Simulation summary

A surface Hf atom (bonded to 6 O, and to O of the adsorbate; 1.5 Å below the adsorbate-free surface's top heavy atom) beside intact adsorbed HCHO on a-HfO₂ (6.7 OH/nm²) (adsorbed at a surface density of 0.84 × 10¹⁴ per cm²) was studied in HSE06 ΔSCF on r2SCAN+rVV10 geometries (remark: its lab check passed, but had no case like this; one small patch, and a learned potential made the glass; its calibration, in a metal, may not carry over; at best metastable, as a reacted form is lower; a bond of the surface opens; less sure for a transition metal in a compound), where its EB(Hf 4f7/2) (adsorbate-free surface E_vac = 0, calibrated to one experimental line) equals 21.45 eV.